crystal  system  method  remark  ⁷¹Ga quadrupole coupling C_Q (eQV_zz/h) [MHz]
Ga2O3 with an amorphous structure  Ga atom (bonded to 4 O; 3.76 Å from the defect) at an O vacancy holding two H (charge +2; as one H on metal and a hydroxyl; the missing O was bonded to 3 Ga; nearest metals Ga at 1.7 Å, Ga at 2.1 Å, Ga at 2.9 Å, Ga at 3.3 Å and Ga at 3.4 Å)  LAK on r2SCAN geometries  such values missed their lab check; a learned potential made the glass  -26.4
amorphous Ga-Zn mixed oxide with a molar Ga-to-Zn ratio of 5:1  Ga atom (bonded to 5 O; to 4 O without the defect; 3.79 Å from the defect) at interstitial H (charge -1; as H on metal; nearest metals Ga at 1.6 Å, Ga at 2.6 Å, Ga at 2.7 Å, Ga at 2.8 Å and Zn at 2.9 Å)  LAK on r2SCAN geometries  such values missed their lab check; a learned potential made the glass; usually not the lowest form at this charge; the sign means little, as η is near 1  -9.4
amorphous In-Ga mixed oxide with a molar In-to-Ga ratio of 1:5  Ga atom (bonded to 4 O; 3.50 Å from the defect) at an O vacancy holding one H (charge -1; as H on metal; the missing O was bonded to 1 In and 2 Ga; nearest metals Ga at 1.3 Å, Ga at 2.0 Å, In at 2.2 Å, Ga at 3.5 Å and Ga at 3.6 Å)  LAK on r2SCAN geometries  such values missed their lab check; a learned potential made the glass; metals trap two of the electrons, and in HSE06 such forms are almost never as stable as charge +1  26.9
amorphous In-Ga-Zn oxide (In:Ga:Zn = 1:4:1)  Ga atom (bonded to 5 O; 3.73 Å from the defect) at an O vacancy holding one H (charge -1; as H on metal; the missing O was bonded to 1 In, 1 Ga and 1 Zn; nearest metals Ga at 1.7 Å, In at 2.0 Å, Zn at 2.2 Å, Ga at 3.2 Å and Ga at 3.7 Å)  HSE06 on r2SCAN geometries  such values missed their lab check; a learned potential made the glass; metals trap two of the electrons, and in HSE06 such forms are almost never as stable as charge +1  22.3
amorphous Ga-Zn mixed oxide with a molar Ga-to-Zn ratio of 2:1  Ga atom (bonded to 5 O at 1.83 to 2.13 Å), quenched sample no. 7, free of defects  HSE06 on r2SCAN geometries  such values missed their lab check; a learned potential made the glass  25.7